Calculated properties

formula  symmetry  case  theory  remark  work function [eV]
rhombohedral LaY2ScIn4(10-10) surface  R-3m  7.6 Å slab  vdW-DF3-opt1  -  3.4
HfAu2Zn  -  thin film exposing the (110) face, film thickness ~9 Å  optPBE-vdW  -  4.8
orthorhombic Zr2TaGe6(001) surface  C222  20.8 Å slab  DFT-HSE06  -  3.7
SnMoSe4  -  Br_Se defect (next to 2 Mo and 1 Sn) in a sheet, on 1 of 24 sublattice sites  DFT (LDA)  -  5.6
hexagonal Mg3IrGa3Ge2(10-10) surface  P-62m  17.7 Å slab  r2SCAN+rVV10  -  4.0
CoNi2Al2  -  thin film exposing the (001) face, ~7 Å thick, indexed on the ordered crystal's axes, outermost Ni replaced by Ag  PBEsol+SOC  -  4.4
tetragonal LaIr4B4(001) surface  P42/n  7.9 Å slab  DFT-PBEsol  -  4.4
tetragonal Ta5W(110) surface  P4/mmm  6.9 Å slab  DFT-r2SCAN  -  4.8
cubic VCrFe2(110) surface  F-43m  6.0 Å slab  DFT-r2SCAN  doubtful  4.8
hexagonal MgYAu2(10-10) surface  P63/mmc  8.0 Å slab  DFT (LDA)  -  3.6
tetragonal VCr7(100) surface  I4/mmm  8.0 Å slab  DFT-r2SCAN  -  4.9
Pt5Cu4  I4/mmm  (110) surface, 11.4 Å film  MGGAC  -  5.4
Sc2CoGa  -  (110) film, about 9 Å thick  HSEsol  not the ground state; doubtful  3.8
monoclinic Pd2NiF8(100) surface  C2/m  13.4 Å slab  WC  not the ground state  6.8
Y3Sc2InN6  C2/m  (100) surface, 5.0 Å film  TM  -  3.1
tetragonal NbRuCu(110) surface  I4mm  6.8 Å slab  HISS  -  4.7
ZrPd5Ag2  I4/mmm  (100) surface, 4.0 Å film  DFT-r2SCAN  -  4.6
orthorhombic NiAgIn2(010) surface  Imm2  10.8 Å slab  optB86b-vdW  doubtful: the cell's symmetry or starting geometry may have kept it from a lower structure  4.4
IrB3  P63/mmc  (11-20) surface, 7.3 Å film  r2SCAN+SOC  -  5.4
tetragonal Ti3In(100) surface  I4/mmm  4.0 Å slab  DFT-PBEsol  -  3.8
tetragonal ScTe(110) surface  P4/nmm  8.4 Å slab  BEEF-vdW  -  3.5
monoclinic Zr2CoNi(010) surface  P21/m  8.0 Å slab  HSE12  -  3.9
orthorhombic CaLa2Pd(110) surface  Pnma  9.0 Å slab  r2SCAN+rVV10+SOC  -  2.8
hexagonal Ti3Ir2Zn3(10-10) surface  P-62m  6.0 Å slab  rev-vdW-DF2  -  4.3
La3NiSi3  Imm2  (010) surface, 4.3 Å film  DFT (LDA)  -  2.9
rhombohedral Hf2TaSe6  R-3  2D sheet, 3 monolayers  r2SCAN+D3(BJ)  -  5.0
CoPd2Ni5  Immm  (001) surface, 15.0 Å film  DFT-r2SCAN  -  4.5
Rh3CuZn2  Cmmm  (010) surface, 18.9 Å film  DFT-r2SCAN  -  4.9
tetragonal V2Pd3(110) surface  I4/mmm  3.8 Å slab  r2SCAN+D3(BJ)-ATM  -  4.5
SnHgS2  P-1  (100) surface, 7.5 Å film  DFT-HSE06  doubtful  5.0
rhombohedral Al2AsSb(010) surface  R-3m  5.7 Å slab  BEEF-vdW  -  4.2
orthorhombic LuPtAl(100) surface  Pnma  10.0 Å slab  DFT-r2SCAN  -  3.0